| formula | space group | system | method | average volume per atom [Å^3/atom] |
|---|---|---|---|---|
| MoNb2Ta2P5 | P-6m2, hexagonal | ε_[11-20] = -2.25%, uniaxial | GGA-PBEsol | 15.1 |